First-principles data

| Formula | Symmetry | Theory | Result |
|---|---|---|---|
| Cs2RbIrO4 | I-4m2 | HSE06 hybrid DFT | theoretical electronic band gap 1.75 eV |
| Cs3Th2PuSe6 | C2/m | r²SCAN+rVV10 | 5f orbital population per Pu atom (occupied states) 5.7; mean energy of the filled plutonium 5f states measured from the Fermi level -0.63 eV; 4p orbital population per Se atom (occupied states) 4.7; mean energy of the filled selenium 4p states measured from the Fermi level -3.94 eV |
| Ba2DyCu4O8 | Cmmm | r2SCAN meta-GGA | ΔE_f -1.91 eV per atom |
| La2Ru2Sn | C2/c | r2SCAN meta-GGA | real part ε_1 of the complex permittivity for 633 nm light 2.2; ε_2 at 633 nm 25 |